r2SCAN+rVV10 shifted to the HSE06 gap gives Tl2BrF3 (#12) a static refractive index n(0) of 1.91, an electronic contribution to the dielectric constant of 3.64, a refractive index n (λ = 589 nm) of 1.99, a birefringence Δn at long wavelengths of 0.257, a birefringence at 589 nm of 0.313 and an Abbe number of 11. r2SCAN shifted to the HSE06 gap predicts that NaLu(CO3)2 (C2/c) has a static refractive index n(0) of 1.63, an electronic contribution to the dielectric constant of 2.67, a refractive index n (λ = 589 nm) of 1.65, a birefringence Δn at long wavelengths of 0.178, a birefringence at 589 nm of 0.187 and an Abbe number of 61. r2SCAN shifted to the HSE06 gap predicts that TlLa2IO8 (#12) has a static refractive index n(0) of 1.99, an electronic contribution to the dielectric constant of 3.96, a refractive index n (λ = 589 nm) of 2.04, a birefringence Δn at long wavelengths of 0.204, a birefringence at 589 nm of 0.224 and an Abbe number of 29. r2SCAN shifted to the HSE06 gap gives Sr3In2O6 (strontium indium oxide) (#139) a static refractive index n(0) of 1.91, an electronic contribution to the dielectric constant of 3.66, a refractive index n (λ = 589 nm) of 1.97, a birefringence Δn at long wavelengths of 0.034, a birefringence at 589 nm of 0.045 and a threshold energy for direct absorption of 1 per micrometer of 3.17 eV. r2SCAN shifted to the HSE06 gap predicts that Li4CuO3 (Cc) has a static refractive index n(0) of 1.81, an electronic contribution to the dielectric constant of 3.27, a refractive index n (λ = 589 nm) of 1.88, a birefringence Δn at long wavelengths of 0.190, a birefringence at 589 nm of 0.248 and an Abbe number of 14. r2SCAN+U shifted to the HSE06 gap predicts that Ca3LaCr2Ti2O12 (#1) has a static refractive index n(0) of 2.69, an electronic contribution to the dielectric constant of 7.21, a refractive index n (λ = 589 nm) of 1.66, a birefringence Δn at long wavelengths of 0.742, a birefringence at 589 nm of 1.224 and a threshold energy for direct absorption of 1 per micrometer of 1.49 eV. r2SCAN+rVV10 shifted to the HSE06 gap gives C6H17Ag2N3O5S2 (P21) a static refractive index n(0) of 1.82, an electronic contribution to the dielectric constant of 3.33, a refractive index n (λ = 589 nm) of 1.87, a birefringence Δn at long wavelengths of 0.052, a birefringence at 589 nm of 0.065 and an Abbe number of 21. r2SCAN shifted to the HSE06 gap gives CaTcO4 (calcium technetium oxide) (#88) a static refractive index n(0) of 2.18, an electronic contribution to the dielectric constant of 4.73, a refractive index n (λ = 589 nm) of 2.13, a birefringence Δn at long wavelengths of 0.075, a birefringence at 589 nm of 0.056 and a threshold energy for direct absorption of 1 per micrometer of 2.02 eV.